Computed values

V/Ag(111) (single adatom) by r2SCAN+rVV10 => adatom–Ag bond length (shortest) at the lowest-barrier diffusion transition state 2.64 Å, perpendicular height at the transition state for the most favourable hop, referenced to the clean surface's highest atom 2.05 Å, Bader charge at the saddle point of the lowest-barrier hop 0.65 e, size of the adatom's Hirshfeld spin moment at the activated state of the easiest hop 3.60 Bohr magnetons